Compound & Space group & Theory & Calculated energy band gap [eV] \\
\hline
MnFeO4 & Pmn21 & r2SCAN+U & 0.56 \\
TiCoGe & P-62m & r²SCAN & 0.00 \\